At the DFT-r2SCAN level, CaMnGeO4 (Pnma) shows a site magnetic moment (max.) of 4.14 μB, a saturation magnetic polarisation J$_s$ of 0.00 T and an energetic preference for ferromagnetism over the lowest-lying alternative ordering of -24 meV per magnetic atom.
At the r2SCAN+rVV10 level, tetragonal BaTa$_{26}$W$_{20}$As$_4$ (P4/mmm) shows a volume of 18 Å^3/atom.
According to an optimally tuned hybrid (PBE-based), rhombohedral Ca$_6$Cd$_2$As$_2$S$_5$ (R-3m) has an optimally tuned α$_{SR}$ of 24.4 % and a spread of the WF selected for tuning of 3.93 Å².
At the DFT-r2SCAN level, monoclinic ordered Hf$_{0.5}$Ti$_{0.5}$NbC$_2$ (P2/m) shows a net magnetization of 0.0 Bohr magnetons per atom.